First-principles data

With BLYP, we obtain for NbC (P63/mmc) a mean density of states in a window of roughly ±0.2 eV centred on E_F of 0.518 states/eV per atom.